Calculated properties

PET-OMat-S (machine-learned potential) run on gamma′-tetracobalt nitride, +1% uniaxial strain along [111] finished: V/N = 10.3 A^3/atom
r²SCAN+rVV10 run on LaIrSb [No. 194] finished: ΔE_f = -0.92 eV/atom
MACE-MPA-0 (machine-learned potential) run on ZrSi2-type hafnium digermanide, -4.5% biaxial strain in the (010) plane, other dimensions held finished: elastic strain energy = 87.83 meV atom⁻¹, mean in-plane stress (negative in compression) = -20.50 GPa
PBEsol run on Cd₅OSe₄ [No. 119] (remark: without LO-TO splitting) finished: top zone-centre optical mode = 340 cm^-1
HSE06 run on K₄ZnSb₂ [No. 166], +2% biaxial strain in the (10-10) plane finished: V/N = 44.9 A^3/atom
PBEsol+D3 run on La3Au3BiSbPH3 [R3] finished: alloy formation enthalpy from the R3 parent compounds La₃Au₃Bi₂SbH₃ and La₃Au₃SbP₂H₃ = -2.774 meV atom⁻¹
r²SCAN+D3(BJ) run on HfSnSe₂Te₂ [No. 6] finished: lowest optical-branch frequency at the BZ center (negative for an imaginary mode) = 50.56 cm^-1
PBEsol run on Pb4S3Se [I4/mmm] finished: ΔE_f = -0.54 eV/atom
r2SCAN run on Pb₆CdSTe₆ [No. 160], +1.5% biaxial strain in the (0001) plane, other dimensions held finished: lowest optical-branch frequency at the BZ center (negative for an imaginary mode) = -34.61 cm^-1
PBEsol run on CdInGaSe₂Te₂ [No. 5] finished: bulk modulus B_0 = 30 GPa
BEEF-vdW run on RbAuS₂ [No. 127] finished: V/N = 28.5 A^3/atom
HSE06 run on Sn₃As₂Se₅S [No. 1] finished: V/N = 28.2 A^3/atom
HSE06 run on K3BrCl2F6 [C2/m] finished: frequency of the highest optical mode at Γ in the computed cell = 482.3 cm^-1, alloy formation enthalpy from the C2/m parent compounds KClF₂ and KBrF₂ = 0.790 meV atom⁻¹
PBEsol run on ScCuPtSn [F-43m] finished: ΔE_f = -0.70 eV/atom
WC run on stannite Cu₂ZnGeTe₄ finished: V/N = 27.0 A^3/atom
PBEsol run on Ca₂NiPd [No. 225] finished: C44 = 29.84 GPa, Hill-averaged Poisson ratio = 0.343, polycrystalline P-wave velocity = 4.137 km s⁻¹, speed of sound (shear waves, polycrystal) = 2.021 km s⁻¹, θ_D^el = 249.1 K
PET-OMat-S (machine-learned potential) run on Zr6CuP2 [P-62m] finished: lowest optical-branch frequency at the BZ center (negative for an imaginary mode) = 107.1 cm^-1
r2SCAN run on Cs₂SeCl₄Br₂ [No. 139], +1.5% biaxial strain in the (001) plane (remark: without LO-TO splitting) finished: top zone-centre optical mode = 258 cm^-1
PBEsol run on K₆H₄IBr [No. 12] finished: ΔE_f = -0.69 eV/atom
HSE06 run on Cs2SnSe3 [Cmcm] finished: ΔE_f = -0.97 eV/atom
rVV10 run on ordered HfTe₂.₅Se₀.₅ [No. 6] finished: density of states within about 0.4 eV of the Fermi energy = 0.338 states/eV per atom, arithmetic mean of the Voigt and Reuss shear moduli = 18.89 GPa, VRH-averaged elastic modulus E = 48.61 GPa, frequency of the highest optical mode at Γ in the computed cell = 186.2 cm^-1, alloy formation enthalpy from the P21/m parent compounds HfSe₃ and HfTe₃ = 5.316 meV atom⁻¹, Hill-averaged Poisson ratio = 0.287
TPSS run on B1 zinc monoxide finished: calculated bandgap = 1.10 eV; vs measured: ZnO (phase not stated): band gap = 3.37 eV (intrinsic ZnO)
PET-OMat-S (machine-learned potential) run on AgCu [No. 194] finished: lowest optical-branch frequency at the BZ center (negative for an imaginary mode) = 85.19 cm^-1
PBEsol run on ordered SrTe₀.₆S₀.₂Se₀.₂ [No. 8] finished: ΔE_f = -1.87 eV/atom
HSEsol run on HfAg₅ [No. 123] finished: calculated bandgap = 0.00 eV
PBEsol run on ZrVAl2 [P4/mmm] finished: density of states within about 0.2 eV of the Fermi energy = 0.706 states/eV per atom, arithmetic mean of the Voigt and Reuss shear moduli = 63.16 GPa, VRH-averaged elastic modulus E = 162.6 GPa, C11 = 220.1 GPa, C12 = 58.64 GPa, C13 = 107.4 GPa
PET-OMat-S (machine-learned potential) run on Zr3Co4Ge4 [Immm] (remark: without LO-TO splitting) finished: top zone-centre optical mode = 295 cm^-1
HSE06 run on lithium azide [No. 12] finished: calculated minimum vertical band gap = 5.561 eV
HISS run on PdAg₂Ga [No. 69] finished: density of states within about 0.4 eV of the Fermi energy = 0.220 states/eV per atom
r2SCAN run on ordered Mg₀.₅Hg₀.₅Te [No. 115], -1% biaxial strain in the (001) plane finished: elastic strain energy = 0.836 meV atom⁻¹, mean in-plane stress (negative in compression) = -0.392 GPa
HSE06 run on HfPdAgAl [No. 216] finished: lowest optical-branch frequency at the BZ center (negative for an imaginary mode) = 97.76 cm^-1
LMBJ run on sodium tetraiodoindate [No. 82] finished: calculated bandgap = 3.65 eV